{"compound": "ZnNiY₂Si₂", "space_group": "Pmm2, orthorhombic", "method": "HISS", "density of states N(E) averaged over approximately EF ± 0.2 eV [states/eV per atom]": 0.374}
{"compound": "V₃WN₄", "space_group": "P3m1, trigonal", "method": "optB88-vdW", "density of states N(E) averaged over approximately EF ± 0.2 eV [states/eV per atom]": 0.615}
{"compound": "LuIr", "space_group": "P63/mmc", "system": "-2.4% uniaxial strain along [0001]", "method": "N12", "density of states N(E) averaged over approximately EF ± 0.2 eV [states/eV per atom]": 1.008, "avg. Fermi velocity vF [10⁵ m/s]": 3.842, "uniaxial stress σ (positive in tension) [GPa]": -2.436}
{"compound": "Sn₂Sc₆C", "space_group": "P3̄m1, trigonal", "system": "on the lattice of Sc6Sn2O", "method": "PBEsol", "density of states N(E) averaged over approximately EF ± 0.2 eV [states/eV per atom]": 1.206}
{"compound": "CaRhGa", "space_group": "P4/nmm", "method": "r2SCAN", "density of states N(E) averaged over approximately EF ± 0.2 eV [states/eV per atom]": 0.263, "G_Hill [GPa]": 35.72, "Young's modulus E in the Hill approximation [GPa]": 88.74, "elastic stiffness c11 [GPa]": 120.0, "elastic stiffness c12 [GPa]": 44.36, "elastic stiffness c13 [GPa]": 32.33}
{"compound": "La2Co2SnSi", "space_group": "P4mm", "method": "PBEsol", "remark": "doubtful: it relaxed to a cell whose proportions differ from the given one's by over 8%", "density of states N(E) averaged over approximately EF ± 0.2 eV [states/eV per atom]": 0.597, "DOS spin polarization near EF [%]": 22.46, "G_Hill [GPa]": 29.30, "Young's modulus E in the Hill approximation [GPa]": 76.84, "elastic stiffness c11 [GPa]": 131.3, "elastic stiffness c12 [GPa]": 44.54}
{"compound": "Mo₄TiTa", "space_group": "P3̄m1, trigonal", "method": "rSCAN", "density of states N(E) averaged over approximately EF ± 0.2 eV [states/eV per atom]": 0.746}
{"compound": "GaCuPt₂", "space_group": "P4/mmm, tetragonal", "method": "LDA", "density of states N(E) averaged over approximately EF ± 0.2 eV [states/eV per atom]": 0.197, "avg. Fermi velocity vF [10⁵ m/s]": 5.586}
{"compound": "Ta₂SiP₃", "space_group": "P4̄m2, tetragonal", "system": "on the lattice of Hf2SiP3", "method": "TM", "density of states N(E) averaged over approximately EF ± 0.2 eV [states/eV per atom]": 0.296}
{"compound": "Nb₂Zr₂CB₃", "space_group": "Cmmm, orthorhombic", "method": "optB88-vdW", "density of states N(E) averaged over approximately EF ± 0.2 eV [states/eV per atom]": 0.259}
{"compound": "NbZr₅", "space_group": "C2/m, monoclinic", "method": "HSE06", "density of states N(E) averaged over approximately EF ± 0.2 eV [states/eV per atom]": 1.149}
{"compound": "Mn₂SrSb₂", "space_group": "P3̄m1, trigonal", "system": "-2% biaxial strain in the (0001) plane", "method": "r2SCAN", "remark": "not the ground state; doubtful: it relaxed to a cell whose proportions differ from the given one's by over 8%", "density of states N(E) averaged over approximately EF ± 0.2 eV [states/eV per atom]": 0.299, "DOS spin polarization near EF [%]": -56.23, "largest on-site spin moment [Bohr magnetons]": 4.542, "energy relative to the unstrained structure [meV per atom]": 7.288, "average in-plane normal stress (+ tensile, − compressive) [GPa]": -1.941}
{"compound": "RuCu", "space_group": "Pmma", "method": "HSE06", "remark": "doubtful", "density of states N(E) averaged over approximately EF ± 0.2 eV [states/eV per atom]": 0.491, "avg. Fermi velocity vF [10⁵ m/s]": 4.957}
{"compound": "MoHfS₃Te", "space_group": "P3m1, trigonal", "system": "at 4 GPa", "method": "r2SCAN+D3(BJ)", "density of states N(E) averaged over approximately EF ± 0.2 eV [states/eV per atom]": 0.597}
{"compound": "CdCa₂NSb", "space_group": "P4/mmm, tetragonal", "method": "r2SCAN", "density of states N(E) averaged over approximately EF ± 0.2 eV [states/eV per atom]": 0.077}
{"compound": "hcp Al", "space_group": "P63/mmc", "system": "+0.8% uniaxial strain along [0001]", "method": "MS2", "density of states N(E) averaged over approximately EF ± 0.2 eV [states/eV per atom]": 0.407, "avg. Fermi velocity vF [10⁵ m/s]": 15.37, "energy relative to the unstrained structure [meV per atom]": 0.623, "uniaxial stress σ (positive in tension) [GPa]": 0.927}